Calculated properties

Ta2MnFeRu4 (I4/mmm); PBEsol; D(E) averaged from about 0.2 eV below to about 0.2 eV above EF 0.879 states/eV per atom; degree of spin polarisation around EF -6.61 %; largest atomic spin magnetic moment 3.265 μB
Nb2Mn3Si (R-3m); WC; D(E) averaged from about 0.2 eV below to about 0.2 eV above EF 1.041 states/eV per atom; degree of spin polarisation around EF 47.63 %; largest atomic spin magnetic moment 0.960 μB